Simulation summary

ordered Cd₀.₈Hg₀.₂S₀.₆Se₀.₄ (Imm2, #44) by DFT-LDA => conduction-band effective mass 0.06 m_0
InBiO₄ (P2/c, #13), (001) biaxial strain, ε = -1.5% by r2SCAN meta-GGA => lattice parameter along the a axis 4.873 Å, length of lattice vector b 5.788 Å, c lattice constant 5.467 Å, mass density 8.357 g/cm3, ⟨dNN⟩ 2.086 Å, shortest Bi–X distance (X in the first shell) 2.036 Å
Cs₂NaAsBr₆ (Fm3̄m, #225) by r²SCAN+D3(BJ) (remark: doubtful: it includes the strain energy of another functional's geometry) => formation energy from the elements -1.59 eV per atom
ZnSiN2 (I-42d), +1% biaxial strain in the (110) plane by HISS => computed bandgap 5.31 eV
HfNi₆Ga (P4/mmm, #123) by HSE06 hybrid DFT => formation energy from the elements -0.37 eV per atom
Si₅C₃ (R3m, #160), uniaxial [0001] strain of -1% by Tersoff (force field) => mean atomic volume 12.0 Å³/atom
BaTeSe₂ (P4mm, #99), (001) biaxial strain, ε = +1% by HSE03 => mean Fermi velocity ⟨vF⟩ 4.354 10⁵ m/s
MgZnCdSnSe4 (I-4) by MACE-MPA-0 (machine-learned potential) => formation energy from the elements -0.65 eV per atom